Simulation summary

## wurtzite AlN with Y on 33.3% of the cation sites, (0001) film at +2% biaxial strain, one quasi-random Al32Y16N48 cell
HSE06 on r2SCAN+rVV10 geometries results
remark: this method missed its lab check
calculated band gap (counting any defect levels): 3.8 eV